Crystal & Case & Method & Remark & Distance from B to the nearest host atom [Å] & Coordination number of B \\
\hline
excess boron atom in a-Ta$_4$N$_5$ & model-averaged, top saddle of the lowest-energy percolating diffusion path & r2SCAN & a learned potential made the glass & 1.44 & 5.7 \\
excess boron atom in a-WSi$_2$ & model-averaged, top saddle of the lowest-energy percolating diffusion path & r2SCAN & a learned potential made the glass & 2.00 & 4.7 \\